Simulation summary

According to r²SCAN, 10H-zinc sulphide has a hole mass (in the ab plane) of 1.1 m_e and a hole mass (along c) of 1.4 m_e. As measured, ZnS (wurtzite, P63mc) has a hole mass of 1.4 m_e (along c, top valence band (Γ9), approximate). As measured, ZnS (α, P63mc) has a hole mass of 0.5 m_e (in the basal plane). At the r2SCAN+U+rVV10 level, InVSbF₆ (P3) shows a hole mass (in the ab plane) of 31 m_e and a hole mass (along c) of 9.3 m_e. According to r2SCAN+U, BaMnO2 (Pnma) has a hole mass (along b) of 11 m_e, a hole mass (along c) of 35 m_e and a hole mass (along a) of 44 m_e. According to r2SCAN+U, ScGeMoO6 (P42nm) has a hole mass (in the ab plane) of 9.0 m_e and a hole mass (along c) of 4.3 m_e. According to r²SCAN, Cs₂SrP₄O₁₂ (I4̄) has a hole mass (in the ab plane) of 36 m_e and a hole mass (along c) of 18 m_e. At the r2SCAN+rVV10 level, C₂₀H₁₆Cu₂N₄O₂₁V₈ (P1̄) shows a hole mass (at 5° from c) of 1.9 m_e and a hole mass (at 12° from a) of 2.5 m_e. At the r²SCAN level, KAgC2 (P4/mmm) shows a hole mass (in the ab plane) of 1.6 m_e and a hole mass (along c) of 0.97 m_e. According to r2SCAN+U, Ag(VO)₂(PO₄)₂ (P2₁/c) has a hole mass (along a) of 7.6 m_e. At the r2SCAN+rVV10 level, Li2SrCaSb2 (P-3m1) shows a hole mass (in the ab plane) of 0.63 m_e and a hole mass (along c) of 0.11 m_e. At the r²SCAN level, RbLiTeO₄ (I4̄) shows a hole mass (in the ab plane) of 9.6 m_e and a hole mass (along c) of 18 m_e. According to r²SCAN, Ac(CN2)F (P21/m) has a hole mass (at 16° from c) of 0.67 m_e, a hole mass (at 16° from the normal to the bc plane) of 1.5 m_e and a hole mass (along b) of 3.5 m_e. At the r2SCAN+rVV10 level, C24H32N10O10Zn (P-1) shows a hole mass (at 2° from b) of 7.9 m_e. According to r2SCAN+rVV10, FrBrCl (I4/mmm) has a hole mass (in the ab plane) of 14 m_e and a hole mass (along c) of 0.61 m_e. According to r2SCAN+rVV10, Cs₂ZnPo₂ (Ibam) has a hole mass (along a) of 0.88 m_e, a hole mass (along c) of 1.1 m_e and a hole mass (along b) of 16 m_e. At the r²SCAN level, Na2Ge2S5 (Cmcm) shows a hole mass (along a) of 1.4 m_e, a hole mass (along c) of 1.4 m_e and a hole mass (along b) of 8.0 m_e. At the r2SCAN+rVV10 level, Na₃Er₂SbTe₆ (C2/m) shows a hole mass (at 6° from a) of 0.57 m_e, a hole mass (along b) of 0.85 m_e and a hole mass (at 6° from the normal to the ab plane) of 3.1 m_e. At the r2SCAN+U level, Ni₂HfSnO₆ (R3) shows a hole mass (in the ab plane) of 5.8 m_e and a hole mass (along c) of 3.4 m_e. According to r2SCAN+rVV10, Sr₂TeSe (R3̄m) has a hole mass (in the ab plane) of 0.59 m_e and a hole mass (along c) of 1.0 m_e. According to r2SCAN+rVV10, PmGdO₂I₂ (P4mm) has a hole mass (in the ab plane) of 0.65 m_e and a hole mass (along c) of 2.6 m_e. According to r²SCAN, NaLaSiS4 (P21) has a hole mass (along b) of 0.52 m_e, a hole mass (at 4° from [10−1]) of 4.0 m_e and a hole mass (at 8° from [101]) of 22 m_e. According to r2SCAN+rVV10, C₁₆H₈S₃ (Pmn2₁) has a hole mass (along c) of 1.0 m_e, a hole mass (along a) of 9.9 m_e and a hole mass (along b) of 19 m_e. At the r²SCAN level, CsAgP₂O₆ (P2₁/c) shows a hole mass (at 9° from [101]) of 18 m_e, a hole mass (along b) of 18 m_e and a hole mass (along [10−1]) of 38 m_e. At the r²SCAN level, Ba2PN3 (Cmce) shows a hole mass (along a) of 0.68 m_e, a hole mass (along b) of 3.6 m_e and a hole mass (along c) of 16 m_e. At the r²SCAN level, MnGa₂AlS₆ (C2/c) shows a hole mass (at 6° from [101]) of 1.1 m_e, a hole mass (along b) of 5.2 m_e and a hole mass (at 26° from [10−1]) of 6.2 m_e.